Formula & Symmetry & System & lab value & Theory & Result \\
\hline
CaMnGe & P4/nmm & - & - & DFT-r2SCAN & calculated density 4.34 g/cm³; cohesive energy 3.68 eV/atom \\
BaZn₂Ge₂ & I4/mmm & - & - & DFT-r2SCAN & calculated density 6.36 g/cm³; energy above the lowest-energy combination of other phases -35 meV/atom; N(EF) 0.14 per eV per atom \\
Ti₃BeC & Pm-3m & - & - & DFT-r2SCAN & calculated density 3.95 g/cm³; energy above the lowest-energy combination of other phases 119 meV/atom; cohesive energy 5.50 eV/atom; N(EF) 0.55 per eV per atom \\
Zr2CoSb2 & Pn-3m & - & - & DFT-r2SCAN & calculated density 7.42 g/cm³; energy above the lowest-energy combination of other phases 99 meV/atom; cohesive energy 4.79 eV/atom; N(EF) 0.29 per eV per atom \\
Ta₅IrSi₂ & I4/mcm & NM calculation & - & DFT-PBE & calculated density 14.53 g/cm³; cohesive energy 7.66 eV/atom; N(EF) 0.66 per eV per atom \\
Na₂Fe₃Cl₈ & R3m & - & - & DFT-PBE & calculated density 2.78 g/cm³; energy above the lowest-energy combination of other phases 13 meV/atom; cohesive energy 3.26 eV/atom \\
Pt₂Sb & I4/mcm & - & - & DFT-r2SCAN & calculated density 14.98 g/cm³; cohesive energy 4.84 eV/atom; N(EF) 0.48 per eV per atom \\
BaCaH₂(NH₂)₂ & Pm & - & - & DFT-r2SCAN & calculated density 3.17 g/cm³; energy above the lowest-energy combination of other phases 72 meV/atom; cohesive energy 3.37 eV/atom \\
Eu₃SnTeI₆ & R3m & - & - & r2SCAN+rVV10 & calculated density 5.54 g/cm³; energy above the lowest-energy combination of other phases 108 meV/atom; cohesive energy 3.45 eV/atom \\
SrAg₆O₈ & C2/m & - & - & DFT-r2SCAN & calculated density 6.38 g/cm³; energy above the lowest-energy combination of other phases 90 meV/atom; cohesive energy 3.29 eV/atom; N(EF) 0.38 per eV per atom \\
Cs₄FeS₂I₂ & C2/m & - & - & r2SCAN+rVV10 & calculated density 3.96 g/cm³; energy above the lowest-energy combination of other phases 86 meV/atom; cohesive energy 3.25 eV/atom \\
YOs2Si2 & I4/mmm & - & - & r2SCAN+rVV10 & calculated density 10.54 g/cm³; energy above the lowest-energy combination of other phases -94 meV/atom; cohesive energy 7.01 eV/atom; N(EF) 0.51 per eV per atom \\
hexagonal moly disilicide & - & - & density 6.32 g/cm³ (β, CrSi2 type) & DFT-r2SCAN & calculated density 6.33 g/cm³; energy above the lowest-energy combination of other phases 30 meV/atom; cohesive energy 5.43 eV/atom \\
SOF₄ & C2/c & - & - & r2SCAN+rVV10 & calculated density 3.21 g/cm³; energy above the lowest-energy combination of other phases 236 meV/atom; cohesive energy 3.18 eV/atom \\
SrMnHf₂O₆ & Cmcm & - & - & r2SCAN+U & calculated density 7.77 g/cm³ \\
trinickel silicide & P6₃/mmc & - & Ni3Si (Pm-3m): density 7.91 g/cm³ (X-ray) & DFT-r2SCAN & calculated density 8.13 g/cm³; energy above the lowest-energy combination of other phases 31 meV/atom; cohesive energy 5.06 eV/atom; N(EF) 0.49 per eV per atom \\